* Br1 Cl4 Pu2 in No. 166: r2SCAN+rVV10 shortest Pu–Cl bond length 2.88 angstrom, shortest Pu–Br bond length 2.89 angstrom
* Cs2 Ge1 Hg1 S4 in No. 5: r2SCAN+rVV10 shortest Ge–S bond length 2.18 angstrom, shortest Hg–S bond length 2.37 angstrom, shortest Cs–S bond length 3.34 angstrom